DFT results

[WC] Ir2VTa (I-4m2, #119), on the lattice of TaCoIr2: mean density of states in a window of roughly ±0.2 eV centred on E_F = 0.878 states/eV per atom, average electron speed at the Fermi level = 3.502 10⁵ m/s
[MS-B86bl] Y2N (P-3m1): mean density of states in a window of roughly ±0.2 eV centred on E_F = 1.042 states/eV per atom, average electron speed at the Fermi level = 2.542 10⁵ m/s
[PBEsol] kesterite SnZnCu2Se4 (I-4, #82): lowest zone-center optical phonon frequency (negative if imaginary) = 58.89 cm-1, average lattice thermal conductivity at 300 K = 7.516 W/(m K), κ_L (⊥ c, 300 K) = 7.551 W/(m K), c-axis lattice thermal conductivity at 300 K = 7.448 W/(m K), isotropic average of the lattice thermal conductivity tensor at 300 K in the absence of isotopic disorder = 7.620 W/(m K) [experiment: thermal conductivity 3.2 W/(m K)]
[LDA] B2 ZnY, at 2 GPa: mean density of states in a window of roughly ±0.2 eV centred on E_F = 1.180 states/eV per atom, average electron speed at the Fermi level = 2.699 10⁵ m/s
[PBEsol] RuB (Immm, #71): isotropic aggregate V_P = 7.559 km/s, speed of sound (shear waves, polycrystal) = 4.151 km/s, Debye temperature from elastic constants = 637.0 K
[MACE-MPA-0+D3(BJ) (machine-learned potential)] Cs2Cd3Zr2S8 (P-1): cell volume per atom = 29.3 Å³ per atom
[SevenNet-l3i5 (machine-learned potential)] RuV2 (P4/mmm, #123): cell volume per atom = 13.5 Å³ per atom
[GFN1-xTB (tight binding)] 3R-WSe2 (R3m, #160), +1% biaxial strain in the (0001) plane, other dimensions held (remark: doubtful: it relaxed to a cell whose proportions differ from the given one's by over 8%): strain energy = 2.387 meV per atom, average in-plane stress (σ_xx + σ_yy)/2 (tensile > 0) = 2.009 GPa
[BLYP] HfAgPO5 (C2/c, #15): cell volume per atom = 13.9 Å³ per atom
[PBEsol] Hg4BeSSe4 (R3m, #160): cell volume per atom = 25.6 Å³ per atom
[SOGGA11] Zn3Rh6NbHf2 (Immm, #71): calculated energy band gap = 0.00 eV
[r²SCAN+SOC] ZnCs2GeCl6 (Fm-3m, #225) (remark: doubtful: the cell's symmetry or starting geometry may have kept it from a lower structure): E_f = -1.62 eV atom⁻¹
[MACE-MPA-0 (machine-learned potential)] Ba3SiSeS3O (R3m): C44 = 15.02 GPa, highest Γ-point phonon frequency of the simulation cell = 849.2 cm-1, E_mix (ref. Ba3SiS4O and Ba3SiSe4O, both R3m) = -1.435 meV per atom, ν_H = 0.311, isotropic aggregate V_P = 3.964 km/s, speed of sound (shear waves, polycrystal) = 2.075 km/s
[PBEsol] Zr6CSb (R-3): C33 = 196.3 GPa, C44 = 46.72 GPa, ν_H = 0.300, isotropic aggregate V_P = 5.065 km/s, speed of sound (shear waves, polycrystal) = 2.705 km/s, Debye temperature from elastic constants = 330.1 K
[HSE06] Cu2CaSiS2Se2 (Fmm2, #42): E_f = -0.93 eV atom⁻¹
[HSE06] Ge2Bi2S5 (P-3m1, #164) (remark: doubtful: it includes the strain energy of another functional's geometry): E_f = -0.23 eV atom⁻¹